Formula	Symmetry	System	Theory	Remark	Result
GaAl(BO3)2	P2/c	-	r2SCAN	-	V/N 8.7 Å^3/atom
CaLaH5	P4/mmm	-	PBEsol	-	incompressibility 65 GPa
PtSn3S8 (platinum tin sulfide)	P4_332, No. 212	-	HSE06+D3	-	theoretical band gap 2.47 eV
MoO2F	I4/m, No. 87	-	r2SCAN+U	the magnetic order is undecided	net spin moment 0.25 μB/atom
Zr3Si2 (zirconium silicide)	P4/mbm, No. 127	-	r2SCAN	-	theoretical band gap 0.00 eV
SnAs2S2	R-3m, No. 166	-	r2SCAN+rVV10	-	net spin moment 0.00 μB/atom
chalcopyrite CdSiSb2	-	-	DD-RSH-CAM with spin-orbit coupling	-	theoretical band gap 0.80 eV
Mo3Tc4RuAl2	P4/mmm	-	PBEsol	-	formation energy -0.21 eV atom⁻¹
Cr3Rh2O12 (chromium rhodium oxide)	Pbcn, No. 60	-	r2SCAN+U	-	V/N 14.1 Å^3/atom
RbTaVO5F	Cc, No. 9	-	r2SCAN	-	theoretical minimum direct band gap 2.69 eV
ScAl7As	P4/nmm	spin-orbit: if heavy	phonons alone in r2SCAN, at 300 K	-	phonon contribution to the electrical resistivity at 300 K 7.43 uOhm cm; electron mean free path λ at 300 K (r2SCAN, with any SOC correction) 14.5 nm
Sr2PbNbO6 (strontium lead niobium oxide)	P2_1/c, No. 14	-	r2SCAN	-	theoretical band gap 0.00 eV
K8Bi3Ta5O24 (potassium bismuth tantalum oxide)	C2/m, No. 12	-	G0W0@r2SCAN, with spin-orbit coupling where it matters, at 300 K	-	electron DOS effective mass (G0W0) 0.58 m_0
NaLu3Si2O9	P2_1/c, No. 14	-	r2SCAN	-	formation energy -3.38 eV atom⁻¹
intermetallic Hf2Zr3Ga3	P6_3/mcm, No. 193	-	anisotropic Eliashberg theory in r2SCAN	-	superconducting transition temperature from anisotropic Eliashberg theory with the r2SCAN functional 4.1 K
La2ScGa5O12 (lanthanum scandium gallium oxide)	C2, No. 5	-	HSE06	-	V/N 12.7 Å^3/atom
FeCo3Ni4	P4/mmm	-	r2SCAN	-	formation energy -0.06 eV atom⁻¹
La2O2(O2)	Immm, No. 71	-	r2SCAN	-	formation energy -3.06 eV atom⁻¹
KNaSnSi3As6	C2/c, No. 15	-	r2SCAN	-	elastic shear modulus 17 GPa; elastic modulus (E) 43 GPa
Ni2CrWO8	Amm2	-	r2SCAN	-	incompressibility 81 GPa
HgCd2Te3 (mercury cadmium telluride)	Cmc2_1, No. 36	temperature: 600, bands: hse06, carriers: holes, doping: 19	perturbation theory (r2SCAN)	-	electronic dielectric constant supplied to AMSET 8.7
Li2LuYFe2H12	P-4m2	-	r2SCAN	-	elastic shear modulus 56 GPa; elastic modulus (E) 137 GPa
perovskite CaNbO3	-	-	r2SCAN	-	elastic shear modulus 80 GPa; elastic modulus (E) 210 GPa
La3InO6 (lanthanum indium oxide)	Cmc2_1, No. 36	-	HSE06	-	theoretical minimum direct band gap 4.47 eV; D_calc 6.37 g/cm³; energy relative to the most stable decomposition products 21 meV atom⁻¹
KMoO2 (potassium molybdenum oxide)	R-3m, No. 166	temperature: 300	r2SCAN+U	-	four-phonon contribution to the total scattering rate of heat-carrying phonons at 300 K (BTE, r2SCAN+U) 30.6 %; mean free path at which the normalized cumulative κph reaches 0.5 at 300 K in r²SCAN+U BTE calculations 18.9 nm
Ti2B2C	R-3m	-	r2SCAN	-	formation energy -1.05 eV atom⁻¹
intermetallic Ni2OsIr2	C2/m, No. 12	-	r2SCAN	-	formation energy 0.04 eV atom⁻¹
intermetallic Nb9Bi	P4/mmm, No. 123	spin-orbit: if heavy	Eliashberg theory (on r2SCAN's linear response, with PBEsol's spin-orbit correction)	-	intrinsic coherence length ξ0 (r²SCAN, SOC-corrected where applicable) 32 nm; superconducting gap variation across the Fermi surface (r2SCAN, SOC-corrected where applicable) 39 %; product λ⟨ω²⟩ of EPC constant and mean square phonon frequency in r2SCAN, with any SOC correction 270 meV²
Rb2Si2O5 (rubidium disilicate)	P-43m, No. 215	temperature: 300	HSE06	-	lattice thermal conductivity (LTC) along the highest-LTC direction, HSE06-BTE, 300 K 1.12 W/mK; directionally averaged lattice thermal conductivity κL of the isotopically pure crystal at 300 K from the HSE06 phonon BTE 1.14 W/mK; Γ_4ph/Γ_total of heat-carrying modes (300 K, BTE, HSE06) 13.7 %; phonon mean free path at 50% cumulative lattice thermal conductivity at 300 K (BTE, HSE06) 15.6 nm; a-axis lattice thermal conductivity at 300 K (BTE, HSE06) 1.12 W/mK; b-axis lattice thermal conductivity at 300 K (HSE06, phonon BTE) 1.12 W/mK
SrAg6Al4Ge2O12	Cm, No. 8	-	r2SCAN	-	elastic shear modulus 50 GPa; elastic modulus (E) 130 GPa
AlCrP2O2N4	Cm	-	r2SCAN	-	formation energy -1.38 eV atom⁻¹
CaAl2TiN4 (calcium aluminum titanium nitride)	R-3m, No. 166	(01-12) surface	r2SCAN	may be polar	surface energy 2.63 J m-2